crystal & space group & theory & calculated smallest direct gap [eV] \\
\hline
monoclinic C$_{8}$H$_{4}$MnO$_{4}$ & P2/c, no. 13 & HSE & 3.50 \\